Simulation summary

At the harmonic transition-state theory on optB88-vdW//rev-vdW-DF2 level, Ni(N,N'-diisopropylacetamidinate)2* → Ni(CH$_3$CH(CH$_3$)NC(CH$_3$)NC(CH$_3$)CH$_3$)(N,N'-diisopropylacetamidinate)* + H* on Al/Ni-terminated NiAl(110) precovered with 4.9 C$_2$H$_5$ per nm² (1.64 nm² cell, iPr-amd: N,N'-diisopropylacetamidinate) (remark: the same calculation in rev-vdW-DF2 missed its lab check on clean surfaces' barriers; the barrier may be too high, as the path starts above the reactants' lowest state; may be too fast, as any rise to the separated fragments isn't counted) shows a log10 of the forward rate constant in s⁻¹ (200 °C) of -4.0, a log10 of the forward rate constant in s⁻¹ (300 °C) of -1.1, a log10 of the forward rate constant in s⁻¹ (400 °C) of 0.9 and a log10 of the reaction probability per collision from the gas (300 °C, if the layer doesn't block it) of -9.0. At the r2SCAN meta-GGA level, the $\mathrm{P_{N}}$–$\mathrm{Be_{Ga}}$ complex in Ga1 N1 (charge 0, Cs symmetry, atom: the defect's Be, with 3 N and 1 P as neighbours) shows an on-site force constant (stiffest axis, with all other atoms held) of 11.7 eV/Å², an on-site force constant (middle axis, with all other atoms held) of 11.3 eV/Å² and an on-site force constant (softest axis, with all other atoms held) of 9.93 eV/Å². At the r2SCAN ΔSCF on r2SCAN+rVV10 geometries level, an N atom (in C5H8N2; bonded to 3 C; one of 2 alike) of reacted 1,3-dimethylimidazol-2-ylidene (turned into C5H8N2O (with O from the slab, with no bond to the surface)) on clean Cu$_2$O(111) slab (coverage = 0.81/nm2) (remark: its lab check passed, but had no case like this; another termination may be more stable; the surface is metastable, as it has a lower form; includes a rearrangement of the slab; other products may be lower; less sure, as electrons probably drifted into a level that the hole pulls down) shows a core-level N 1s binding energy (from the vacuum level of the adsorbate-free surface, calibrated to one measured line) of 406.31 eV. According to DD-r2SCAN, the $\mathrm{C_{O}}$ defect in ferroelectric orthorhombic HfO$_2$ (O site with Hf coordination number 4 and average bond distance 2.18 Å, supercell moment 1 μB for charge -1, 0 μB for charge -2) has a mass-weighted displacement ΔQ between the charge states (-1/-2) of 3.02 amu^½ Å and a largest displacement of an atom between the charge states (-1/-2) of 0.11 Å. According to LAK on r2SCAN geometries, a Ga atom (neighbours O at 1.86, 1.91, 2.02 and 2.07 Å; nearest metal Ga at 2.82 Å; 1.81 Å from the defect) with the most spin in its sphere at an O vacancy with one H 3.3 Å away (charge 0; as H on metal; the missing O was bonded to 3 Ga; the metals nearest to the vacant site are Ga at 1.4 Å, Ga at 1.8 Å, Ga at 2.2 Å, Ga at 3.2 Å and Ga at 3.6 Å) in amorphous InGaO_x (In/Ga = 1/5) (remark: a learned potential made the glass; this form is never the stable one in HSE06) has a net s spin on the atom (in its PAW sphere) of 0.094 electrons, a net p spin on the atom (in its PAW sphere) of 0.095 electrons and a net d spin on the atom (in its PAW sphere) of 0.012 electrons. At the B3LYP-D4/C-PCM level, the aqueous cleavage of the Sn-O bond of Sn(OH)3-OGa(OH)2(H2O) (a cluster model of an oxide of In, Ga, Zn or Sn, such as IGZO or ITO) by oxalic acid (explicit solvation by 3 further H2O, 1 mol dm⁻³ etchant, mechanism in which the metal first coordinates the new ligand) (remark: this method missed its lab check; rough, as its top isn't a saddle; the metal has fewer neighbors than in many solids, so may react far more easily than its film; the metal may hold too few waters; ωB97M-V's barriers on metals are below measured ones; forms with a further bridge, which can be much lower, were left out) shows a Gibbs energy rise at 25 °C (between the two points that set ωB97M-V's barrier) of 53.9 kJ/mol. At the LAK ΔSCF on r2SCAN geometries level, a Ga atom (neighbours O at 1.81, 1.82 and 1.86 Å; H at 1.67 Å; nearest metal Ga at 3.12 Å; 1.67 Å from the defect) at an O vacancy holding two H (charge 0; as two H on metals; the missing O was bonded to 3 Ga; nearest metals Ga at 1.8 Å, Ga at 2.1 Å, Ga at 2.2 Å, Zn at 3.4 Å and Ga at 3.5 Å) in amorphous GaZnO_x (Ga/Zn = 2/1) (remark: not checked against measurements; a learned potential made the glass) shows a core-level Ga 2p binding-energy shift (relative to its element's mean in the defect-free film) of 0.42 eV. According to CCSD(T)//ωB97X-D3(BJ), gaseous BH2(NiPr2) (name: (diisopropylamino)borane) (remark: not checked against measurements) has an adiabatic ionization energy of 8.72 eV. According to HSE06 hybrid DFT, the $\mathrm{Al_{i}}$ defect in α-Al$_2$O$_3$ [R-3c, No. 167] (overall spin moment 1 μB when the defect charge is +2, 0 μB when it is +1) (remark: one charge is never the lowest (negative U); such values missed their lab check) has an emission width at 0 K (hole capture at charge +1) of 0.84 eV. According to optB88-vdW on rev-vdW-DF2 geometries, an ordered monolayer of the amine C10H6F17N (R-NH2 → RNH2*, R = 1H,1H,2H,2H-perfluorodecyl) on bare tetragonal SrTiO3(001), TiO2-ended (1.65 molecules per nm², 1 per cell) (remark: this kind of calculation missed its lab check; such changes were mostly too negative) has a change in work function on coating (the step in the vacuum level, with no band bending) of -1.06 eV. According to RPBE//rev-vdW-DF2, Co(acac)3 → Co(CH$_3$C(O)CHC(CH$_2$)O)(acac)2 + H (reactant and products adsorbed on Co(0001)) (acac: acetylacetonate) (remark: close to its periodic image, so may depend on the cell's size; the barrier may be far too high, as the path may not begin at the reactant's lowest pose; it probably has a faster way to split) has an energy of the transition state relative to the gas-phase reactant of 2.81 eV. According to PBEsol ΔSCF on r2SCAN+rVV10 geometries, a Si atom (bonded to 2 N and 2 C, and to O of the surface) of intact adsorbed SiMe2(NMe2)2 on hydroxylated wurtzite ZnO(0001), with 5.6 bridging OH per nm² (coverage 0.92 per nm²) (remark: not checked against measurements; the slab has an unscreened polarization field; a bond of the surface opens) has a core-level Si 2p3/2 binding-energy shift (relative to Si bonded to 2 N and 2 C in gaseous SiMe2(NMe2)2) of -1.42 eV. According to rev-vdW-DF2, Ru(acac)2(CO)2 adsorbed on Ru(10-15) precovered with 4.1 CH3 per nm² (1.69 nm² cell, acac: acetylacetonate) has a net Bader charge on the adsorbate of -1.41 e, a work function change on adsorption of -0.27 eV and a highest harmonic wavenumber of the adsorbate of 3111 cm-1. At the r2SCAN+rVV10 level, monoclinic P21/c ZrO$_2$ doped with 6.25% Sn on the cation sites (polar-phase (001) in-plane lattice, ε$_∥$ = -2%, this phase in its lowest-energy epitaxial orientation, single quasirandom Zr$_{30}$Sn$_2$O$_{64}$ supercell) (remark: not checked against measurements) shows an energy relative to the polar Pca21 film of -24.2 meV per formula unit. According to r2SCAN meta-GGA, $\mathrm{P_{i}}$ migration in C1 Ta1 [Fm-3m, No. 225] (equilibrium configuration P replacing C (host C ejected), highest transition state for diffusion in 3D, 2-fold C coordination) has a shortest P-C distance of 1.66 Å, a distance of P from the nearest ideal C site of 1.13 Å and a length of P's hop of 1.23 Å. At the r2SCAN molecular dynamics level, one impact of a neutral 25 eV Ar atom on AlN(0001) fully capped at the top Al atoms by NH$_2$ (three in four) and NH$_3$ (one in four) (θ = 0°, aim point 0.1 Å from the topmost Al atom, impact parameters 0.75 Å to H at 0.6 Å above the top and 0.90 Å to H at 0.5 Å above the top, T = 0 K, depth positive below the host's topmost atom and negative above) (remark: one trajectory, not a mean) shows a distance from the projectile to its nearest atom (at 1.2 fs) of 2.97 Å, a distance from the projectile to its nearest atom (at 7.1 fs) of 2.35 Å, a distance from the projectile to its nearest atom (at 13 fs) of 1.84 Å, a distance from the projectile to its nearest atom (at 20.3 fs) of 1.76 Å, a distance from the projectile to its nearest atom (at 32.4 fs) of 1.74 Å and a distance from the projectile to its nearest atom (at 56.9 fs) of 2.28 Å. According to r2SCAN+rVV10, the α-cristobalite SiO$_2$(101) surface, reconstructed and NH$_2$-decorated, after 1.2 HCl/nm² have adsorbed (1.63 nm² surface cell) (remark: the surface is metastable, as it has a lower form) has a highest occupied level of the slab's upper half (relative to vacuum) of -5.89 eV and a lowest unoccupied level of the slab's upper half (relative to vacuum) of -1.23 eV. According to DD-r2SCAN + one-dimensional multiphonon theory with HSE06 coupling, the $\mathrm{H_{i}}$–$\mathrm{Ga_{Si}}$ complex in 4H-SiC (quasi-cubic Si site, spin moment 1 μB in charge state -1 and 0 μB in charge state -2) (remark: one charge is never the lowest (negative U); the pair isn't bound at some charges; such values missed their lab check badly, and real capture can be far faster) has a direct multiphonon capture cross-section at 300 K (electron capture at charge -1) of 7.6e-19 cm². According to RPBE//rev-vdW-DF2, an adlayer of CuCp on Al/Cu-terminated θ-CuAl2(101) (1.88 nm² cell) (remark: not checked against measurements; at best metastable in rev-vdW-DF2) has a mean formation energy per adsorbate (1.6 per nm², against Cu(s), CH4(g) and H2(g)) of 6.59 eV, a mean formation energy per adsorbate (2.1 per nm², against Cu(s), CH4(g) and H2(g)) of 6.58 eV and a mean formation energy per adsorbate (3.7 per nm², against Cu(s), CH4(g) and H2(g)) of 7.00 eV. At the level of a mean-field microkinetic model on optB88-vdW//rev-vdW-DF2 (worse than guessing on published processes), W thermal ALD on W(110) with WOCl$_4$ as the precursor and CH$_3$CH$_2$OH as the co-reactant (doses: 10 Pa for 2 s then 100 Pa for 10 s, with 5 s purges) (remark: this model missed its lab check; no growth of W, with solid WCl2 favoured; that may be false, as this functional puts deposition too far uphill) shows a net W growth per cycle (300 °C) of 0.00 atoms/nm². At the HSE06 on r2SCAN geometries level, an In atom (bonded to 4 O; to 5 O without the defect; 3.54 Å from the defect) at an O vacancy holding two H (charge +2; as one H on metal and a hydroxyl; the missing O was bonded to 1 In, 1 Ga and 1 Zn; nearest metals Ga at 1.7 Å, In at 2.3 Å, Zn at 2.4 Å, In at 3.3 Å and Zn at 3.4 Å) in amorphous In-Ga-Zn oxide (In:Ga:Zn = 2:1:2) (remark: such values missed their lab check, which had only other elements; a learned potential made the glass) shows a quadrupole coupling C_Q of ¹¹⁵In of 291 MHz. According to r2SCAN with HSE06 band edges + a polaron self-interaction correction, the $\mathrm{La_{Zr}}$ defect in O4 Si1 Zr1 [I4$_1$/amd, No. 141] (optimal growth conditions for doping, La at -8.22 eV and Zr at -9.04 eV on a chemical-potential scale where the pure elements are 0) (remark: not checked against measurements) has a formation energy with Fermi level at valence band top (charge 0) of 3.48 eV. At the PBEsol on HSE06 geometries level, the $\mathrm{Mn_{i}}$ defect in Ge (at the measured lattice, charge +1, spin 2, about C3v symmetry, nucleus: Ge with 4 Ge at 2.43 to 2.51 Å and 1 Mn at 2.59 Å, 2.59 Å from the atom with the most spin, mean of 3 alike) shows a net spin on the atom (in its Voronoi cell) of 0.041 electrons. At the LC-ωPBE-D3(BJ)/SMD//B3LYP-D4 level, aqueous-phase Si–Br bond breaking by F⁻ attack on a Si(SiH$_3$)$_3$–Br cluster representing silicon after halogen etching (6 additional explicit H₂O, etchant at 1 mol L⁻¹, associative reaction path) (remark: this method missed its lab check; rough, as its top isn't a saddle) shows a Gibbs energy barrier at 25 °C (largest rise from the reactants or any minimum reached first) of 26.5 kJ/mol and a log10 of the Eyring rate per bond in s⁻¹ (25 °C, 1 mol/L of etchant) of 8.2. At the r2SCAN+rVV10 level, the etch step (*Si)(*SiH)2Si• + NF3(g) → (*Si)(*SiH)2SiF + NF2(g) (the dangling bond taking F from NF3) on H/Si(110) at a coverage of one H on every top-layer Si atom (1.25 nm² surface cell) (remark: its k-points omit Γ, so the gap may be too wide) shows a calculated gap of the thin slab with its surface states (before the step) of 1.21 eV, a calculated gap of the thin slab with its surface states (at the transition state) of 1.07 eV and a calculated gap of the thin slab with its surface states (after the step, with any gaseous product gone) of 2.08 eV. According to LC-ωPBE-D3(BJ)/SMD//B3LYP-D4, aqueous-phase HCl attack cleaving the B–O linkage of a B(OH)$_2$-OSi(OH)$_3$ cluster representing borosilicate glass (microsolvated by 3 additional H2O, c(preassociated etchant) = 1 mol/L, associative path) (remark: this method missed its lab check) has a Gibbs energy of the product complex relative to the separated reactants (25 °C) of 52.8 kJ/mol. At the rev-vdW-DF2 level, the band of the O-H stretch of OH bonded to Ga and In (one mode per cell) at the reacting site before the step O-H* + MoO2Cl2 → O-MoO2Cl* + HCl on amorphous InGaZnO4 with 6.9 OH per nm² (1.2 nm² cell) (remark: one small patch, and a learned potential made the glass) shows a mean length of the stretching bonds of 0.975 Å. According to PBEsol ΔSCF on HSE06 geometries, an Al atom (bonded to 6 O at 1.91 to 2.14 Å; 3.5 Å from the defect's centre; 4.6 Å into the amorphous Al2O3 from the other interface) at interstitial H (charge +1; 4.5 Å into the amorphous Al2O3 from the interface) in a stack of amorphous Al2O3 on β-Ga2O3(-201) (remark: atoms' shifts narrowly missed their lab check; one small model of the interface; the glass has partly ordered; includes a wider rearrangement of the stack; the frozen core made Al's shifts 12% off in test molecules) has a core-level Al 2p binding-energy shift (relative to the mean line inside the amorphous Al2O3 without the defect) of 0.44 eV, an initial-state part of the Al 2p shift (relative to the mean line inside the amorphous Al2O3 without the defect) of 0.59 eV and a final-state (screening) part of the Al 2p shift (relative to the mean line inside the amorphous Al2O3 without the defect) of -0.15 eV. At the PBEsol on r2SCAN geometries level, Ti on V's site in VN [P-6m2] (rich limits set by the pure elements or spontaneous vacancies, ignoring other compounds) (remark: not checked against measurements) shows a solution energy (V-rich, Ti from bulk Ti) of -0.21 eV and a solution energy (N-rich, Ti from bulk Ti) of -2.97 eV. According to r2SCAN meta-GGA, diffusion of the O interstitial or interstitialcy along the Σ5 (310)[001] symmetric tilt grain boundary in rock-salt TiN (remark: not checked against measurements) has a migration barrier (along [001]) of 2.82 eV, a migration barrier (along [1-30]) of 2.70 eV, a migration barrier in the easiest direction minus the bulk's of 1.64 eV and a migration barrier in the easiest direction minus the bulk's, plus the segregation energy of -3.18 eV. According to HSE06 hybrid DFT, the $\mathrm{Ti_{Y}}$ defect in cubic Y$_2$O$_3$ (charge +2, spin 1/2, on the Y site with 6 O at a mean 2.28 Å, about C1 symmetry, nucleus: O with 3 Y at 2.25 to 2.36 Å, with the most spin) has a principal ¹⁷O hyperfine value (smallest in size) of 78.7 MHz, a principal ¹⁷O hyperfine value (middle in size) of 80.1 MHz, a principal ¹⁷O hyperfine value (largest in size) of -283 MHz and a core-polarization part of the isotropic ¹⁷O hyperfine coupling of 103 MHz. At the r2SCAN+rVV10//rev-vdW-DF2 level, the splitting of surface-bound AlH(CH$_3$)$_2$ into surface-bound Al(CH$_3$)$_2$ and H on the Al/Rh-terminated (110) face of RhAl already carrying 7.9 CH$_3$ adsorbates per square nanometer (surface cell area 1.01 nm²) (remark: the same calculation in rev-vdW-DF2 missed its lab check on clean surfaces' barriers; the surface itself rearranges; the layer rearranges into a higher form than its reference, and a lower one may exist) shows an activation barrier from the adsorbed reactant of 0.03 eV and a reverse activation barrier from the separately adsorbed products of 0.93 eV.